Simulation summary

- tetragonal ScTiCu in No. 129: r2SCAN density of states N(E) averaged over approximately EF ± 0.2 eV 1.249 states/eV per atom, direction-averaged Drude plasma frequency 3.860 eV, intraband plasma frequency ωp (E ∥ ab) 4.264 eV, Drude plasma frequency for light polarized along c 2.887 eV, ρ × λ (directional average) 9.076 10⁻¹⁶ Ω m², basal-plane ρλ 7.894 10⁻¹⁶ Ω m²